First-principles data

amorphous ternary oxide containing gallium and zinc in a mole ratio of 5 to 1, Ga atom (bonded to 5 O; to 6 O without the defect; 3.38 Å from the defect) at an O vacancy holding one H (charge +1; as H on metal; the missing O was bonded to 3 Ga; nearest metals Ga at 1.7 Å, Ga at 1.8 Å, Ga at 2.6 Å, Ga at 3.3 Å and Ga at 3.4 Å) | r2SCAN (remark: not checked against measurements; a learned potential made the glass; includes a lasting rearrangement of the glass; without the cell's charged background, about 0.2 eV higher per unit of positive charge; with the core hole its sign may differ) | initial-state contribution to the Ga 1s binding energy shift from the average over Ga atoms in the defect-free film 0.11 eV | initial-state chemical shift of the Ga 1s XPS binding energy from the same atom's defect-free value 0.34 eV
amorphous mixed oxide of indium, gallium and zinc in the atomic proportions 1:4:1, Ga atom (bonded to 4 O; to 5 O without the defect; 3.70 Å from the defect) at an O vacancy holding one H (charge -1; as H on metal; the missing O was bonded to 3 Ga; nearest metals Ga at 1.5 Å, Ga at 2.1 Å, Ga at 2.4 Å, Ga at 3.7 Å and Ga at 3.8 Å) | r2SCAN (remark: not checked against measurements; a learned potential made the glass; metals trap two of the electrons, and in HSE06 such forms are almost never as stable as charge +1; without the cell's charged background, about 0.2 eV higher per unit of positive charge; with the core hole its sign may differ) | initial-state contribution to the Ga 1s binding energy shift from the average over Ga atoms in the defect-free film 0.07 eV | initial-state chemical shift of the Ga 1s XPS binding energy from the same atom's defect-free value 0.17 eV
amorphous ternary oxide containing indium and gallium in a mole ratio of 1 to 5, Ga atom (neighbours O at 1.81, 1.89 and 1.89 Å; H at 1.59 Å; nearest metal Ga at 3.12 Å; 1.59 Å from the defect) at an O vacancy holding one H (charge +1; as H on metal; the missing O was bonded to 3 Ga; nearest metals Ga at 1.8 Å, Ga at 1.9 Å, Ga at 2.2 Å, Ga at 3.6 Å and Ga at 3.8 Å) | r2SCAN (remark: not checked against measurements; a learned potential made the glass; without the cell's charged background, about 0.2 eV higher per unit of positive charge; with the core hole its sign may differ) | initial-state contribution to the Ga 1s binding energy shift from the average over Ga atoms in the defect-free film 0.41 eV | initial-state chemical shift of the Ga 1s XPS binding energy from the same atom's defect-free value 0.09 eV
amorphous ternary oxide containing indium and gallium in a mole ratio of 1 to 2, Ga atom (bonded to 4 O; 3.32 Å from the defect) at interstitial H (charge -1; as H on metal; nearest metals Ga at 1.5 Å, Ga at 2.5 Å, Ga at 3.0 Å, Ga at 3.1 Å and Ga at 3.3 Å) | r2SCAN (remark: not checked against measurements; a learned potential made the glass; usually not the lowest form at this charge; without the cell's charged background, about 0.2 eV higher per unit of positive charge; with the core hole its sign may differ) | initial-state contribution to the Ga 1s binding energy shift from the average over Ga atoms in the defect-free film 0.43 eV | initial-state chemical shift of the Ga 1s XPS binding energy from the same atom's defect-free value -0.05 eV